According to HISS, the oxygen vacancy with 2 neighboring O replaced by 2 N near the interface between amorphous SiO2 and amorphous InGaZnO4 (model 2) (0.5 Å into the amorphous InGaZnO4 from interface 2) (remark: one site in one model; a metastable level in HSE06; the glass itself may hold the carrier; the defect moves or rebonds away from this site; includes a wider rearrangement of the stack; an unsure charge correction; the same calculation in HSE06 missed its lab check) has a +4/+3 CTL referenced to the VBM of amorphous InGaZnO4 of 2.89 eV and a +2/+1 CTL referenced to the VBM of amorphous InGaZnO4 of 3.40 eV.
According to HSE06 hybrid DFT, an O vacancy with added N near the interface of amorphous Al2O3 on amorphous InGaZnO4 (0.4 Å into the amorphous Al2O3 from interface 2) (remark: one site in one model; includes a wider rearrangement of the stack; an unsure charge correction; this method missed its lab check) has a +4/+2 CTL referenced to the VBM of amorphous InGaZnO4 of 1.88 eV.